DFT results

[DFT (r2SCAN)] random bcc Mo0.917Ti0.083 alloy: mean Bader charge per Mo atom = -0.11 e, mean Bader charge per Ti atom = 1.18 e
[DFT (r2SCAN)] Mo₂C (dimolybdenum carbide) (Pbcn, #60): mean Bader charge on molybdenum = 0.80 e, mean Bader charge on carbon = -1.61 e